formula	symmetry	system	theory	A_iso(¹³C) [MHz]	anisotropic ¹³C HFC A_aniso (A∥ = A_iso + 2A_aniso) [MHz]	site spin magnetisation (Voronoi-cell integration) [electrons]	s-orbital spin population in the atom's PAW sphere [electrons]	p-orbital spin population in the atom's PAW sphere [electrons]
monoclinic HfO2	P21/c	C on O's site next to Sc on Hf's site, charge +2, spin 1/2, on the O site with 3 Hf at a mean 2.08 Å, about C1 symmetry, nucleus: C with 2 O at 1.37 to 1.42 Å, 2 Hf at 2.29 to 2.44 Å and 1 Sc at 2.65 Å, part of the defect and with the most spin	hybrid DFT (HSE06)	81.7	59.2	0.537	0.021	0.293